First-principles data

Q: What does ωB97M-V//ωB97X-D3(BJ) give for the gas-phase dissociative ionization e⁻ + ZnH(SiH3) → ZnH + SiH3⁺ + 2 e⁻ (remark: not checked against measurements)?
A: The minimum energy thermochemically required for the reaction at 0 K is 10.96 eV.

Q: What does B2GP-PLYP-D3(BJ)//ωB97X-D3(BJ) give for the gas-phase dissociative ionization e⁻ + SiH2BrI → SiH2Br + I⁺ + 2 e⁻ (remark: not checked against measurements)?
A: The minimum energy thermochemically required for the reaction at 0 K is 13.37 eV.

Task: estimate the B2GP-PLYP-D3(BJ)//ωB97X-D3(BJ) result for electron-impact ion-pair formation from gas-phase WHF<sub>2</sub> giving WF<sub>2</sub>⁺ and H⁻ (remark: not checked against measurements; a ground state's spin is unsure).
Answer: minimum energy thermochemically required for the reaction at 0 K 10.50 eV

Task: estimate the ωB97M-V//ωB97X-D3(BJ) result for the gas-phase dissociative electron attachment e⁻ + ZrCl2(OMe)2 → ZrCl2(OMe) + OCH3⁻ (remark: not checked against measurements).
Answer: minimum energy thermochemically required for the reaction at 0 K 3.42 eV

Q: What does CCSD(T)//ωB97X-D3(BJ) give for the gas-phase dissociative ionization e⁻ + GeMe2Br2 → GeMe2Br + Br⁺ + 2 e⁻ (remark: not checked against measurements)?
A: The minimum energy thermochemically required for the reaction at 0 K is 15.32 eV.

Q: What does PBE0-D3(BJ)//ωB97X-D3(BJ) give for the gas-phase dissociative electron attachment e⁻ + dmap → (CH3)2NCH2CHCH3 + O⁻ (parent molecule: 1-dimethylamino-2-propoxyl radical) (remark: not checked against measurements)?
A: The minimum energy thermochemically required for the reaction at 0 K is 2.71 eV.

Task: estimate the r²SCAN-D4//ωB97X-D3(BJ) result for the EI fragmentation SiCl(OH)<sub>2</sub> + e⁻ → [OH]⁺ + SiCl(OH) + 2e⁻ (gas phase) (remark: not checked against measurements).
Answer: minimum energy thermochemically required for the reaction at 0 K 16.63 eV

Task: estimate the PBE0-D3(BJ)//ωB97X-D3(BJ) result for the gas-phase dissociative electron attachment e⁻ + ZnMe(SiH3) → ZnMe + SiH3⁻ (remark: not checked against measurements).
Answer: minimum energy thermochemically required for the reaction at 0 K 1.57 eV

Task: estimate the B2GP-PLYP-D3(BJ)//ωB97X-D3(BJ) result for the gas-phase dissociative ionization e⁻ + RuCpEt(CO)2 → RuCpEt(CO) + CO⁺ + 2 e⁻ (remark: not checked against measurements).
Answer: minimum energy thermochemically required for the reaction at 0 K 15.70 eV

Task: estimate the PBE0-D3(BJ)//ωB97X-D3(BJ) result for the gas-phase dissociative ionization e⁻ + GeMe3(OtBu) → GeMe2(OtBu)⁺ + CH3 + 2 e⁻ (remark: not checked against measurements).
Answer: minimum energy thermochemically required for the reaction at 0 K 9.38 eV

Task: estimate the CCSD(T)//ωB97X-D3(BJ) result for the gas-phase dissociative electron attachment e⁻ + SnH2(NCMe) → SnH(NCMe)⁻ (as loosely held pieces) + H (NCMe: acetonitrile) (remark: not checked against measurements).
Answer: minimum energy thermochemically required for the reaction at 0 K 1.56 eV

Q: What does B2GP-PLYP-D3(BJ)//ωB97X-D3(BJ) give for the gas-phase dissociative ionization e⁻ + BMe2(NSi2H6) → BMe2⁺ + NSi2H6 + 2 e⁻ (remark: not checked against measurements)?
A: The minimum energy thermochemically required for the reaction at 0 K is 11.76 eV.

Q: What does ωB97M-V//ωB97X-D3(BJ) give for electron-impact ion-pair formation from gas-phase SnFBr<sub>3</sub> giving SnBr<sub>3</sub>⁺ and F⁻ (remark: not checked against measurements)?
A: The minimum energy thermochemically required for the reaction at 0 K is 9.46 eV.

Q: What does B2GP-PLYP-D3(BJ)//ωB97X-D3(BJ) give for the gas-phase reaction e + WHF<sub>3</sub> → WHF<sub>2</sub> + F⁺ + 2e (remark: not checked against measurements; a ground state's spin is unsure)?
A: The minimum energy thermochemically required for the reaction at 0 K is 22.96 eV.

Task: estimate the B2GP-PLYP-D3(BJ)//ωB97X-D3(BJ) result for the gas-phase dissociative ionization e⁻ + AlMeEt → AlEt⁺ + CH3 + 2 e⁻ (remark: not checked against measurements).
Answer: minimum energy thermochemically required for the reaction at 0 K 9.28 eV

Task: estimate the r²SCAN-D4//ωB97X-D3(BJ) result for the gas-phase ion-pair formation e⁻ + ZnCl2(NCMe) → ZnCl(NCMe)⁺ + Cl⁻ + e⁻ (NCMe: acetonitrile) (remark: not checked against measurements).
Answer: minimum energy thermochemically required for the reaction at 0 K 6.85 eV